Calculated properties

tetragonal La15Y4Sc [P4/mmm, tetragonal] was studied in r2SCAN, where its closest La–La contact distance equals 3.68 Å, its La–Sc nearest-neighbor distance equals 3.68 Å and its La–Y nearest-neighbor distance equals 3.73 Å.
tetragonal In15GaBi4 [P4/mmm, tetragonal] was studied in r2SCAN+rVV10, where its N(E_F) equals 0.45 per eV per atom.
Within r2SCAN, tetragonal NdCr2Si2 [I4/mmm, tetragonal] is found to have a principal component of the electric field gradient at the chromium site of 1.32 ×10²¹ V/m², an asymmetry parameter η of the Cr EFG tensor of 0.00, a Cr quadrupolar coupling constant C_Q (absolute value) of 4.79 MHz, a highest pure quadrupole resonance frequency of chromium of 2.40 MHz, a principal component of the electric field gradient at the silicon site of 2.46 ×10²¹ V/m² and an asymmetry parameter η of the Si EFG tensor of 0.00.
Within r2SCAN, Na2PdIn2O6 [C2/m] is found to have a Pd–O nearest-neighbor distance of 2.01 Å, an In–O nearest-neighbor distance of 2.17 Å and a Na–O nearest-neighbor distance of 2.37 Å.